Computed values

| compound | system | method | remark | result |
|---|---|---|---|---|
| one Mo atom on free-standing monolayer 1H-MoTe2 with one Mo vacancy | - | RPBE on r²SCAN+rVV10 geometries | not checked against measurements; leaving the opening costs more | barrier to pass through the sheet from its deepest site 7.07 eV |
| Si(100)-2×1 saturated with coadsorbed OH and H (one pair per dimer, all OH on one side of the row) | reaction O-H* + SiH3(NiPr2) → O-SiH3* + HNiPr2 (first ligand exchange), computational cell spanning 1.18 nm^2 | HSE06-D3(BJ)//r²SCAN+rVV10 | its k-points omit Γ, so the gap may be too wide | calculated gap of the thin slab with its surface states (before the step) 1.99 eV; highest occupied level of the slab (before the step, relative to vacuum) -5.25 eV; lowest unoccupied level of the slab (before the step, relative to vacuum) -3.26 eV; calculated gap of the thin slab with its surface states (at the transition state) 1.95 eV; calculated gap of the thin slab with its surface states (after the step, with any gaseous product gone) 1.99 eV; highest occupied level of the slab (after the step, with any gaseous product gone, relative to vacuum) -5.28 eV |